First-principles data

r2SCAN run on YScAu2 (P4/mmm) finished: calculated band gap with spin-orbit coupling = 0.00 eV